{"formula": "Cd3 O4 Zn1", "sg": "Pmn2_1", "case": "n-type conduction", "xc": "r²SCAN + SOC", "remark": "The undoped crystal's own electrons and holes change the coefficient by 10 μV/K or more up to 10¹⁸ per cm³ at 600 K and up to 10¹⁹ at 900 K, and the second set's often at heavier doping and lower temperature too. Those values hang on the gap, and on giving electrons and holes the same relaxation time. r2SCAN usually makes a gap too narrow. HSE06 gives these bands a gap of 1.29 eV", "Seebeck coefficient at 600 K (doping 1e+18 per cm³) [μV/K]": -190, "Seebeck coefficient at 600 K (doping 1e+19 per cm³) [μV/K]": -126, "Seebeck coefficient at 600 K (doping 1e+20 per cm³) [μV/K]": -50}